DFT results

At the rev-vdW-DF2 on r2SCAN+rVV10 geometries level, the reaction Si-C + H2O → Si-OH + H-C of one molecule with one Si-C bond in organosilicate glass (SiCOH) with CH2 as a quarter of its bridges (modelled as Si32C16O48H32) (at one 1.84 Å bond picked for a low transition state, with the attacked Si bonded to 2 O and 2 C, and the leaving C to 2 H and 2 Si at angles of 105°, 113° and 122° to the bond) (remark: not checked against measurements; the glass is a bond-switching model) shows a pre-reaction complex (PRC) formation energy from the free gas molecule and the empty glass host of -0.38 eV.
According to scalar-relativistic MP2, a pair of neutral Mn and Bi atoms in vacuum (lowest electronic state found, relative to the separate atoms) (remark: not checked against measurements; lacks spin-orbit coupling, which matters here; less sure, as one determinant describes the pair poorly) has an E_int at R = 1.3 Å of 57.73 eV.